DFT results

Cr2 Hf1 N1 (P4/nmm) was studied in MACE-MPA-0 (machine-learned potential), where its second-order elastic constant C44 equals 55.00 GPa and its VRH Poisson's ratio equals 0.324.